DFT results

[DFT-PBEsol] V2Mn2C3 [R-3m], (10-14) surface: surface energy = 2.21 J m⁻²